First-principles data

hybrid DFT (HSE06) gives Ag₆Pd (R-3) a C33 of 160.1 GPa, a C44 of 29.35 GPa, a ν_H of 0.344, a polycrystalline longitudinal sound velocity of 3.703 km/s, a transverse sound velocity v_t of the polycrystalline aggregate of 1.807 km/s and an elastic-constant Debye temperature T_D of 233.9 K.
DFT (r2SCAN) predicts that BaBrI₂K (P4/mmm) (at a pressure of 1.5 GPa) has a ρ of 3.286 g/cm³, an avg. NN distance r_NN of 3.403 angstrom and a min. NN distance for Ba of 3.016 angstrom.